Relaxed structures from a DFT study of interstitial K at the perfect screw dislocation in Si (Fd-3m)

They can include metastable forms and reference structures, such as a clean host or a free molecule. Learned potentials proposed many of the starting structures, and made any amorphous part.

The defect in the dipole's cell (KSi576, net moment 1 μB), relaxed in r2SCAN:
577
Lattice="20.3435 -18.8596 1.9249 19.8426 18.8596 -1.9245 0 0 15.3992" pbc="T T T"
Si 28.893 9.815 -0.948
Si 13.285 8.97 -0.714
Si 26.658 9.074 -0.733
Si 13.281 6.612 -0.642
Si 15.507 9.767 -0.561
Si 24.413 13.015 -0.572
Si 17.764 5.872 -0.468
Si 24.441 5.925 -0.532
Si 19.982 6.682 -0.454
Si 19.976 9.038 -0.496
Si 22.196 9.846 -0.535
Si 15.507 12.123 -0.528
Si 22.192 12.204 -0.482
Si 17.724 12.931 -0.445
Si 17.791 3.519 -0.328
Si 17.705 15.286 -0.307
Si 19.914 16.104 -0.285
Si 26.699 -0.369 0.039
Si 39.045 0.383 0.015
Si 19.839 18.455 -0.035
Si 32.394 0.275 0.142
Si 5.596 0.441 0.085
Si 24.642 -3.504 0.378
Si 13.505 -2.815 0.356
Si 5.486 2.785 0.36
Si 34.511 3.458 0.431
Si 26.858 -2.698 0.52
Si 11.32 -3.703 0.644
Si 30.44 -0.95 0.634
Si 28.738 0.615 0.642
Si 32.288 2.637 0.595
Si 7.718 3.506 0.606
Si 11.309 -6.022 0.721
Si 7.713 5.88 0.698
Si 29.16 -6.683 0.824
Si 30.015 6.673 0.863
Si 30.023 9.032 0.93
Si 9.057 -6.685 1.049
Si 9.928 6.646 1.041
Si 9.932 9.007 0.957
Si 31.414 -6.031 1.159
Si 31.4 -3.699 1.235
Si 27.756 6.023 1.179
Si 12.175 9.726 1.191
Si 25.544 9.859 1.236
Si 12.205 2.675 1.343
Si 27.735 3.708 1.29
Si 14.413 5.836 1.328
Si 25.545 12.221 1.302
Si 6.765 -2.664 1.381
Si 16.634 6.64 1.432
Si 23.321 6.71 1.401
Si 16.631 8.996 1.381
Si 23.319 9.068 1.373
Si 18.85 9.803 1.428
Si 14.396 12.893 1.394
Si 4.545 -3.483 1.504
Si 33.593 -2.829 1.549
Si 25.557 2.793 1.538
Si 14.427 3.48 1.48
Si 21.102 5.904 1.477
Si 18.844 12.158 1.473
Si 21.06 12.968 1.466
Si 10.286 -0.551 1.603
Si 18.912 2.733 1.63
Si 21.122 3.548 1.607
Si 21.034 15.321 1.61
Si 25.482 0.434 1.842
Si 16.776 -0.436 1.943
Si 23.32 -0.385 1.913
Si 2.189 0.417 1.912
Si 12.406 0.351 1.878
Si 18.98 0.382 1.888
Si 33.608 -0.481 1.957
Si 6.678 -0.34 2.03
Si 35.787 0.349 1.99
Si 19.156 -16.124 2.194
Si 21.368 -15.306 2.208
Si 21.281 -3.543 2.2
Si 16.834 -2.788 2.178
Si 23.491 -2.726 2.242
Si 21.351 -12.95 2.336
Si 19.093 -6.705 2.334
Si 21.311 -5.897 2.34
Si 14.622 -3.592 2.286
Si 35.668 2.698 2.295
Si 4.362 3.575 2.286
Si 16.881 -12.227 2.385
Si 23.571 -12.145 2.406
Si 16.877 -9.867 2.429
Si 23.577 -9.785 2.435
Si 19.1 -9.062 2.381
Si 14.635 -5.946 2.419
Si 14.656 -13.034 2.486
Si 25.817 -6.612 2.498
Si 28.074 -3.452 2.515
Si 10.156 -2.774 2.512
Si 12.417 -9.091 2.63
Si 25.798 -8.973 2.566
Si 12.42 -6.742 2.633
Si 31.148 3.514 2.616
Si 28.057 -5.829 2.68
Si 8.814 2.863 2.652
Si 31.152 5.872 2.723
Si 8.711 0.559 2.933
Si 28.894 9.834 2.909
Si 7.937 -5.865 3.04
Si 30.282 -2.606 2.984
Si 28.699 0.694 3.048
Si 11.062 5.84 3.034
Si 32.535 -6.795 3.108
Si 13.298 8.954 3.15
Si 26.655 9.099 3.145
Si 7.948 -3.496 3.158
Si 28.889 2.984 3.17
Si 11.063 3.476 3.177
Si 13.295 6.604 3.221
Si 26.645 6.75 3.155
Si 24.431 5.941 3.327
Si 15.514 9.766 3.295
Si 22.193 9.84 3.313
Si 15.514 12.122 3.328
Si 24.409 13.003 3.268
Si 17.757 5.866 3.382
Si 19.976 6.676 3.393
Si 19.972 9.033 3.354
Si 22.188 12.197 3.366
Si 17.73 12.929 3.41
Si 34.728 -3.612 3.461
Si 3.397 -2.716 3.487
Si 15.563 2.696 3.467
Si 17.78 3.51 3.519
Si 24.438 3.586 3.453
Si 17.709 15.284 3.548
Si 36.937 -2.796 3.566
Si 22.231 2.771 3.556
Si 19.916 16.104 3.572
Si 3.242 -0.377 3.825
Si 20.076 -0.407 3.844
Si 26.691 -0.327 3.757
Si 15.606 0.354 3.822
Si 22.253 0.42 3.812
Si 13.381 -0.461 3.927
Si 36.924 -0.446 3.853
Si 5.407 0.436 3.899
Si 32.501 0.364 3.923
Si 39.114 0.381 3.873
Si 19.864 18.453 3.855
Si 22.494 -16.093 4.107
Si 17.95 -3.574 4.118
Si 20.158 -2.757 4.091
Si 18.037 -15.344 4.156
Si 24.657 -3.485 4.22
Si 13.494 -2.805 4.206
Si 30.355 -0.497 4.192
Si 5.474 2.794 4.21
Si 18.014 -12.988 4.287
Si 24.692 -12.93 4.333
Si 20.233 -12.179 4.271
Si 20.228 -9.823 4.307
Si 22.45 -9.017 4.344
Si 15.759 -6.727 4.332
Si 22.448 -6.658 4.288
Si 17.977 -5.928 4.252
Si 26.882 -2.661 4.318
Si 34.531 3.493 4.276
Si 15.762 -9.083 4.369
Si 24.672 -5.848 4.377
Si 32.312 2.688 4.426
Si 13.542 -12.234 4.453
Si 26.915 -12.148 4.499
Si 13.543 -9.883 4.51
Si 26.921 -9.792 4.506
Si 11.262 -3.525 4.459
Si 7.659 3.683 4.491
Si 11.27 -5.899 4.558
Si 7.673 6.002 4.561
Si 29.151 -9.039 4.747
Si 29.167 -6.678 4.66
Si 30.014 6.672 4.711
Si 9.936 9.021 4.801
Si 30.022 9.031 4.778
Si 9.053 -6.663 4.907
Si 9.926 6.664 4.883
Si 31.409 -5.979 4.97
Si 31.399 -3.638 4.951
Si 12.174 9.752 5.029
Si 27.774 5.972 5.052
Si 25.528 9.886 5.094
Si 6.773 -2.695 5.204
Si 12.215 2.644 5.223
Si 27.76 3.628 5.152
Si 14.414 5.822 5.192
Si 16.632 8.992 5.236
Si 23.312 9.073 5.227
Si 25.531 12.237 5.16
Si 14.39 12.906 5.239
Si 4.551 -3.5 5.343
Si 14.436 3.461 5.344
Si 21.094 5.909 5.33
Si 16.635 6.634 5.287
Si 23.31 6.717 5.257
Si 18.853 9.801 5.282
Si 18.849 12.158 5.328
Si 21.067 12.97 5.319
Si 33.589 -2.816 5.374
Si 25.556 2.807 5.382
Si 8.689 0.531 5.455
Si 18.904 2.735 5.48
Si 21.112 3.554 5.461
Si 21.042 15.326 5.462
Si 25.575 0.454 5.646
Si 6.568 -0.371 5.737
Si 23.385 -0.373 5.748
Si 18.961 0.383 5.724
Si 33.644 -0.461 5.759
Si 16.775 -0.439 5.752
Si 2.217 0.415 5.819
Si 35.817 0.354 5.805
Si 12.302 0.32 5.875
Si 19.171 -16.128 6.042
Si 21.288 -3.535 6.046
Si 16.828 -2.788 6.021
Si 21.38 -15.314 6.057
Si 14.618 -3.595 6.133
Si 23.5 -2.716 6.083
Si 35.679 2.697 6.131
Si 4.361 3.573 6.143
Si 21.358 -12.959 6.184
Si 16.889 -12.21 6.235
Si 19.105 -9.052 6.232
Si 19.097 -6.697 6.186
Si 21.317 -5.89 6.189
Si 14.668 -13.011 6.339
Si 23.577 -12.155 6.256
Si 16.884 -9.854 6.28
Si 23.571 -9.799 6.282
Si 25.795 -6.656 6.338
Si 14.636 -5.949 6.261
Si 25.799 -9.018 6.408
Si 12.412 -6.728 6.436
Si 28.022 -3.507 6.356
Si 8.822 2.755 6.359
Si 12.411 -9.083 6.453
Si 28.021 -5.874 6.512
Si 10.166 -2.883 6.506
Si 31.127 3.483 6.454
Si 31.137 5.853 6.569
Si 30.346 -0.56 6.662
Si 30.273 -2.89 6.846
Si 10.267 -0.577 6.782
Si 28.89 9.827 6.757
Si 32.525 -6.762 6.928
Si 7.92 -5.859 6.9
Si 11.045 5.845 6.876
Si 7.918 -3.494 7.037
Si 28.886 2.83 7.034
Si 11.031 3.477 6.999
Si 26.635 6.769 6.982
Si 13.283 8.974 6.997
Si 26.649 9.108 6.984
Si 13.28 6.614 7.066
Si 15.506 9.77 7.143
Si 24.414 13.014 7.134
Si 17.766 5.872 7.237
Si 24.43 5.943 7.174
Si 19.977 9.037 7.209
Si 22.197 9.847 7.17
Si 15.503 12.128 7.175
Si 22.193 12.204 7.222
Si 34.722 -3.597 7.289
Si 3.416 -2.719 7.333
Si 15.584 2.696 7.328
Si 24.438 3.589 7.3
Si 19.983 6.681 7.251
Si 17.721 12.932 7.259
Si 36.931 -2.791 7.414
Si 22.23 2.772 7.403
Si 17.792 3.518 7.378
Si 17.7 15.288 7.397
Si 19.91 16.104 7.42
Si 26.575 -0.392 7.63
Si 22.26 0.418 7.639
Si 13.571 -0.455 7.747
Si 3.373 -0.377 7.699
Si 20.064 -0.405 7.685
Si 36.897 -0.442 7.695
Si 32.36 0.302 7.654
Si 15.737 0.357 7.669
Si 39.078 0.385 7.72
Si 19.832 18.454 7.685
Si 5.597 0.44 7.79
Si 28.654 0.593 7.776
Si 20.16 -2.756 7.939
Si 22.493 -16.092 7.97
Si 18.045 -15.342 8
Si 17.948 -3.568 7.967
Si 18.017 -12.988 8.133
Si 20.235 -12.182 8.117
Si 22.44 -6.668 8.137
Si 17.971 -5.924 8.102
Si 24.631 -3.511 8.064
Si 13.508 -2.813 8.058
Si 5.486 2.785 8.062
Si 34.52 3.463 8.107
Si 24.693 -12.932 8.193
Si 20.227 -9.827 8.155
Si 15.756 -9.083 8.22
Si 22.448 -9.023 8.192
Si 15.751 -6.726 8.184
Si 24.661 -5.868 8.22
Si 26.846 -2.704 8.17
Si 32.299 2.64 8.241
Si 13.528 -12.228 8.301
Si 11.322 -3.7 8.346
Si 7.718 3.508 8.307
Si 26.907 -12.135 8.398
Si 13.528 -9.864 8.357
Si 26.911 -9.786 8.383
Si 11.311 -6.018 8.423
Si 7.713 5.883 8.398
Si 29.15 -6.688 8.503
Si 29.147 -9.047 8.597
Si 30.016 6.677 8.557
Si 30.025 9.035 8.629
Si 9.928 6.651 8.74
Si 9.929 9.015 8.655
Si 9.058 -6.676 8.751
Si 31.395 -5.998 8.809
Si 31.402 -3.664 8.826
Si 27.752 3.706 8.945
Si 27.761 6.024 8.876
Si 12.161 9.767 8.885
Si 12.204 2.675 9.044
Si 14.413 5.835 9.032
Si 25.543 9.866 8.956
Si 25.545 12.227 9.013
Si 6.766 -2.664 9.084
Si 16.633 6.642 9.134
Si 23.321 6.715 9.112
Si 16.629 8.999 9.083
Si 23.319 9.071 9.08
Si 18.849 9.804 9.131
Si 14.381 12.909 9.091
Si 4.547 -3.484 9.208
Si 33.587 -2.825 9.215
Si 25.569 2.807 9.22
Si 14.427 3.479 9.183
Si 21.104 5.905 9.185
Si 18.842 12.159 9.175
Si 21.058 12.968 9.169
Si 10.286 -0.55 9.303
Si 18.916 2.732 9.337
Si 21.126 3.549 9.318
Si 21.03 15.322 9.313
Si 33.536 -0.468 9.543
Si 25.489 0.445 9.499
Si 23.328 -0.381 9.612
Si 35.752 0.349 9.63
Si 2.184 0.415 9.624
Si 12.405 0.352 9.58
Si 18.986 0.383 9.608
Si 16.781 -0.436 9.655
Si 6.678 -0.34 9.734
Si 19.162 -16.123 9.895
Si 21.372 -15.306 9.91
Si 21.285 -3.542 9.898
Si 16.837 -2.789 9.881
Si 23.497 -2.725 9.937
Si 21.351 -12.951 10.036
Si 19.094 -6.703 10.034
Si 21.314 -5.896 10.039
Si 14.624 -3.591 9.988
Si 35.655 2.694 9.981
Si 4.36 3.575 9.988
Si 16.883 -12.224 10.081
Si 23.57 -12.149 10.106
Si 16.879 -9.865 10.127
Si 23.571 -9.791 10.134
Si 19.101 -9.06 10.08
Si 14.637 -5.946 10.121
Si 14.659 -13.031 10.175
Si 25.795 -6.63 10.19
Si 28.028 -3.498 10.201
Si 10.157 -2.773 10.214
Si 28.732 0.586 10.182
Si 12.418 -9.089 10.329
Si 25.791 -8.985 10.263
Si 12.421 -6.741 10.334
Si 31.159 3.49 10.267
Si 28.033 -5.866 10.362
Si 30.704 -0.589 10.413
Si 8.813 2.866 10.353
Si 31.153 5.853 10.408
Si 8.712 0.56 10.634
Si 28.897 9.827 10.611
Si 7.938 -5.863 10.745
Si 30.285 -2.856 10.692
Si 11.06 5.846 10.733
Si 32.504 -6.735 10.799
Si 28.923 2.849 10.762
Si 13.288 8.974 10.84
Si 7.949 -3.495 10.861
Si 11.061 3.48 10.877
Si 13.289 6.618 10.915
Si 26.664 6.719 10.866
Si 26.665 9.078 10.854
Si 24.442 5.933 11.029
Si 15.508 9.775 10.991
Si 22.192 9.841 11.017
Si 15.504 12.132 11.025
Si 24.408 13.007 10.973
Si 34.705 -3.594 11.147
Si 17.758 5.866 11.082
Si 19.976 6.677 11.096
Si 19.971 9.033 11.055
Si 22.188 12.198 11.068
Si 17.722 12.936 11.107
Si 3.395 -2.716 11.189
Si 15.565 2.693 11.168
Si 17.78 3.51 11.221
Si 24.462 3.577 11.152
Si 17.694 15.292 11.245
Si 36.916 -2.788 11.263
Si 22.252 2.767 11.261
Si 19.904 16.107 11.27
Si 26.776 -0.353 11.351
Si 3.241 -0.377 11.531
Si 36.835 -0.439 11.548
Si 15.604 0.352 11.526
Si 22.305 0.417 11.535
Si 19.834 18.456 11.548
Si 13.379 -0.463 11.628
Si 20.112 -0.405 11.558
Si 5.406 0.437 11.603
Si 32.483 0.361 11.574
Si 39.053 0.378 11.575
Si 22.492 -16.094 11.811
Si 17.957 -3.574 11.82
Si 20.169 -2.757 11.795
Si 18.029 -15.348 11.852
Si 24.654 -3.488 11.919
Si 13.494 -2.807 11.907
Si 5.473 2.795 11.912
Si 18.009 -12.991 11.985
Si 24.69 -12.931 12.034
Si 20.23 -12.182 11.971
Si 20.226 -9.824 12.007
Si 22.45 -9.018 12.045
Si 15.761 -6.729 12.033
Si 22.448 -6.658 11.989
Si 17.98 -5.928 11.953
Si 26.887 -2.676 12.018
Si 34.517 3.478 11.973
Si 13.542 -12.243 12.145
Si 15.762 -9.086 12.068
Si 24.674 -5.852 12.078
Si 32.285 2.686 12.109
Si 26.914 -12.147 12.2
Si 13.543 -9.89 12.207
Si 26.917 -9.789 12.207
Si 11.262 -3.528 12.16
Si 7.659 3.685 12.192
Si 11.27 -5.902 12.259
Si 7.672 6.005 12.262
Si 29.147 -9.033 12.447
Si 29.148 -6.669 12.364
Si 30.027 6.643 12.405
Si 9.933 9.029 12.502
Si 30.024 9.01 12.476
Si 9.055 -6.668 12.609
Si 9.925 6.669 12.583
Si 31.376 -5.93 12.683
Si 31.378 -3.568 12.742
Si 27.814 5.87 12.734
Si 12.167 9.769 12.721
Si 27.825 3.485 12.845
Si 25.532 9.877 12.793
Si 6.773 -2.694 12.904
Si 12.213 2.645 12.921
Si 14.411 5.825 12.882
Si 16.629 8.995 12.931
Si 23.315 9.067 12.926
Si 25.533 12.23 12.859
Si 14.385 12.909 12.941
Si 4.551 -3.498 13.045
Si 14.433 3.464 13.038
Si 21.099 5.905 13.029
Si 16.632 6.636 12.983
Si 23.316 6.709 12.957
Si 18.85 9.804 12.979
Si 18.846 12.161 13.022
Si 21.065 12.972 13.016
Si 33.59 -2.814 13.086
Si 25.588 2.784 13.078
K 29.508 0.029 13.164
Si 8.69 0.532 13.153
Si 18.91 2.733 13.178
Si 21.122 3.551 13.159
Si 21.04 15.329 13.156
Si 6.571 -0.37 13.436
Si 18.969 0.381 13.423
Si 25.738 0.444 13.35
Si 33.491 -0.483 13.501
Si 16.78 -0.441 13.45
Si 23.497 -0.376 13.458
Si 35.702 0.346 13.521
Si 2.196 0.415 13.516
Si 12.298 0.32 13.572
Si 19.154 -16.13 13.743
Si 21.3 -3.532 13.749
Si 16.83 -2.79 13.72
Si 21.369 -15.318 13.757
Si 14.618 -3.598 13.832
Si 23.519 -2.718 13.794
Si 35.648 2.691 13.841
Si 4.357 3.572 13.842
Si 21.352 -12.962 13.885
Si 16.882 -12.218 13.934
Si 19.104 -9.054 13.933
Si 19.101 -6.697 13.888
Si 21.323 -5.888 13.892
Si 14.659 -13.022 14.036
Si 23.573 -12.157 13.957
Si 16.881 -9.859 13.98
Si 23.57 -9.8 13.984
Si 25.794 -6.653 14.046
Si 14.635 -5.953 13.961
Si 25.797 -9.017 14.112
Si 12.412 -6.736 14.136
Si 28.018 -3.503 14.099
Si 8.822 2.755 14.058
Si 12.412 -9.094 14.152
Si 28.021 -5.871 14.228
Si 10.165 -2.884 14.205
Si 31.129 3.465 14.19
Si 31.14 5.842 14.277
Si 10.265 -0.578 14.481
Si 32.514 -6.74 14.635
Si 7.92 -5.861 14.599
Si 11.044 5.846 14.574
Si 7.918 -3.496 14.736
Si 30.253 -2.87 14.67
Si 11.031 3.477 14.698
Si 26.656 6.722 14.655
Si 28.912 2.767 14.842
Si 34.712 -3.597 15.012
Si 3.413 -2.716 15.03
Si 15.582 2.697 15.022
Si 24.456 3.569 14.998
Si 36.921 -2.789 15.117
Si 22.242 2.765 15.098
Si 22.296 0.412 15.323
Si 13.568 -0.457 15.442
Si 3.371 -0.374 15.388
Si 20.086 -0.406 15.373
Si 36.849 -0.439 15.397
Si 15.732 0.357 15.36
Si 20.163 -2.756 15.638
Si 22.487 -16.092 15.668
Si 18.024 -15.351 15.702
Si 17.95 -3.568 15.665
Si 18.007 -12.994 15.834
Si 20.228 -12.186 15.817
Si 22.446 -6.666 15.841
Si 17.971 -5.924 15.802
Si 24.691 -12.932 15.893
Si 20.226 -9.829 15.856
Si 15.755 -9.086 15.92
Si 22.448 -9.022 15.893
Si 15.751 -6.728 15.883
Si 24.669 -5.862 15.93
Si 13.529 -12.238 16.005
Si 26.906 -12.134 16.099
Si 13.527 -9.871 16.058
Si 26.912 -9.784 16.086
Si 29.146 -9.043 16.303
